GGA-PBEsol gives BiAg2NaBr4Cl2 (P1, triclinic) a transverse acoustic velocity v_T in polycrystalline form of 1.067 km s⁻¹ and a θ_D^el of 118.6 K.
GGA-PBEsol predicts that In3Sc6Cd2Mg (C2/m, monoclinic) has a transverse acoustic velocity v_T in polycrystalline form of 2.473 km s⁻¹ and a θ_D^el of 295.5 K.
PET-OMAD-S (machine-learned potential) predicts that Zn3HgTeS3 (Cm, monoclinic) has a transverse acoustic velocity v_T in polycrystalline form of 2.092 km s⁻¹ and a θ_D^el of 246.5 K.
PET-MAD-S 1.6 (machine-learned potential) gives CsFrBr2Cl2 (P-1, triclinic) a transverse acoustic velocity v_T in polycrystalline form of 1.443 km s⁻¹ and a θ_D^el of 137.9 K.
GAM predicts that Ga5AlP2As4 (R3) has a transverse acoustic velocity v_T in polycrystalline form of 3.179 km s⁻¹ and a θ_D^el of 366.5 K.
HSE predicts that Al3As2Sb (I-4m2) has a transverse acoustic velocity v_T in polycrystalline form of 3.189 km s⁻¹ and a θ_D^el of 361.1 K.
GGA-PBEsol gives Cs2TeBr3Cl3 (Cm) (remark: doubtful: it relaxed to a cell whose proportions differ from the given one's by over 8%) a transverse acoustic velocity v_T in polycrystalline form of 1.236 km s⁻¹ and a θ_D^el of 126.4 K.
GGA-PBEsol gives Sc2NiMg (P4/mmm, tetragonal) a transverse acoustic velocity v_T in polycrystalline form of 3.195 km s⁻¹ and a θ_D^el of 402.3 K.